DFT results

1. hydroxylated (1̄11) face of monoclinic-phase HfO₂ bearing 2.3 terminal and 2.3 bridging OH groups per square nanometer, Hf atom (in C9H17HfN2O3; bonded to 2 N and 3 C, and to 2 O of the surface) of the adsorbed product of the step O-Hf(C5H5)(NMe2)2* + O3 → O-Hf(NMe2)2(C5H5O3)* (earlier: HfCp(NMe2)3 binds at O-H and loses NMe2 as HNMe2), coverage 0.76 per nm²: r²SCAN ΔSCF on r²SCAN+rVV10 geometries (remark: its lab check passed, but had no case like this; the product may have lower forms; less sure for a transition metal in a compound) core-level Hf 4f7/2 binding-energy shift (relative to the substrate's own line) -0.57 eV, initial-state part of the Hf 4f7/2 shift (relative to the substrate's own line) -0.41 eV, final-state (screening) part of the Hf 4f7/2 shift (relative to the substrate's own line) -0.16 eV